chalcopyrite lithium indium telluride, gap: G0W0, wavelength: 589, thickness: 500 by r2SCAN+rVV10 => calculated Kane energy E_P of the lowest direct interband transition 2.77 eV
LaMoO3 (Pnma) by r2SCAN+U => calculated Kane energy E_P of the lowest direct interband transition 0.04 eV, calculated blueshift of the optical absorption onset from the electronic band gap 0.31 eV, optical birefringence at 589 nm 0.045, n(589 nm) 2.39
Al5Nb3O12 (Cmcm) by r2SCAN+rVV10 => calculated Kane energy E_P of the lowest direct interband transition 0.12 eV
K4Pr2Se3S4 (P2) by r2SCAN+rVV10 (remark: 4f levels left out) => calculated Kane energy E_P of the lowest direct interband transition 0.30 eV
CaCuO2 (P4/mmm) by r2SCAN+U+rVV10 => calculated Kane energy E_P of the lowest direct interband transition 0.00 eV, calculated blueshift of the optical absorption onset from the electronic band gap 0.97 eV
Zn3ZrTi2N6 (P31m), gap: HSE06, wavelength: 589, thickness: 500 by r2SCAN meta-GGA => calculated Kane energy E_P of the lowest direct interband transition 1.60 eV
Ca2CuZn2AsP2 (P63mc), gap: G0W0, wavelength: 248, thickness: 500 by r2SCAN meta-GGA => calculated Kane energy E_P of the lowest direct interband transition 0.01 eV
CaGeO3 (I41/a) by r2SCAN meta-GGA => calculated Kane energy E_P of the lowest direct interband transition 0.50 eV
Lu2ZrO5 (Cmc2_1), gap: HSE06, wavelength: 589, thickness: 500 by r2SCAN meta-GGA => calculated Kane energy E_P of the lowest direct interband transition 1.05 eV
BaIn4Te7 (Pmn21) by r2SCAN+rVV10 => calculated Kane energy E_P of the lowest direct interband transition 0.11 eV
AlSb (F-43m), gap: HSE06, wavelength: 775, thickness: 500 by r2SCAN meta-GGA => calculated Kane energy E_P of the lowest direct interband transition 18.22 eV
CrVO4 (Pnc2) by r2SCAN+U => calculated Kane energy E_P of the lowest direct interband transition 0.10 eV, calculated blueshift of the optical absorption onset from the electronic band gap 0.28 eV, optical birefringence at 589 nm 0.579, n(589 nm) 3.13
LiMg11HgAu5Al6O24 (P-1) by r2SCAN meta-GGA => calculated Kane energy E_P of the lowest direct interband transition 0.00 eV
FeO (iron(II) oxide) (Ama2), gap: HSE06, wavelength: 633, thickness: 200 by r2SCAN+U => calculated Kane energy E_P of the lowest direct interband transition 0.00 eV
K3Cu3SeS2 (Cmcm) by r2SCAN+rVV10 => calculated Kane energy E_P of the lowest direct interband transition 2.91 eV
Sn23O44 (C2/m) by r2SCAN meta-GGA => calculated Kane energy E_P of the lowest direct interband transition 0.22 eV
CsGa2SbTe2 (P-4m2) by r2SCAN+rVV10 => calculated Kane energy E_P of the lowest direct interband transition 1.58 eV
Li2In4Se4S (P-3m1) by r2SCAN meta-GGA => calculated Kane energy E_P of the lowest direct interband transition 0.04 eV
zinc-blende GeSi (F-43m) by r2SCAN meta-GGA => calculated Kane energy E_P of the lowest direct interband transition 20.76 eV
Sr3Ca2YAlSn5O18 (P21/m), gap: HSE06, wavelength: 589, thickness: 500 by r2SCAN meta-GGA => calculated Kane energy E_P of the lowest direct interband transition 0.25 eV
GeTe (germanium telluride) (P6_3mc), gap: HSE06, wavelength: 589, thickness: 500 by r2SCAN meta-GGA => calculated Kane energy E_P of the lowest direct interband transition 0.15 eV
CuAlGeSiAs4 (I-4), gap: HSE06, wavelength: 193, thickness: 500 by r2SCAN meta-GGA => calculated Kane energy E_P of the lowest direct interband transition 8.10 eV
Ba4SrSn5O15 (P4/mmm) by r2SCAN+rVV10 => calculated Kane energy E_P of the lowest direct interband transition 5.95 eV
K2Se5 (potassium pentaselenide) (C2/m) by r2SCAN+rVV10 => calculated Kane energy E_P of the lowest direct interband transition 0.73 eV